Computed values

Task: estimate the DFT (LDA) result for a 2D sheet of BiSbSe3 (R3m, no. 160) (2 layers).
Answer: cleavage energy 0.29 J/m^2

Task: estimate the PBE+D3(BJ) result for a 2D sheet of MoS4Ta (C2/m, no. 12) (2 layers).
Answer: cleavage energy 0.58 J/m^2